Formula & Symmetry & Case & Theory & Result \\
\hline
Ti$_2$CrIr$_2$CuGa$_2$ & P$\bar{4}$m2 & P$\bar{4}$m2 ordering, 100% unlike pairs & PBEsol & density of states N(E) averaged over approximately E$_F$ ± 0.4 eV 0.499 states/eV per atom; spin polarization P close to the Fermi level -34.22 %; maximum spin magnetic moment on a single atom 1.328 Bohr magnetons \\
yttrium cobalt chromium oxide (Y$_2$CoCrO$_6$) & R$\bar{3}$ & at the lattice parameters of La$_2$CoCrO$_6$ & SevenNet-l3i5 (machine-learned potential) & second-order elastic constant C$_{11}$ 213.6 GPa; second-order elastic constant C$_{12}$ 131.0 GPa; second-order elastic constant C$_{13}$ 41.69 GPa; second-order elastic constant C$_{33}$ 97.98 GPa; second-order elastic constant C$_{44}$ -9.00 GPa \\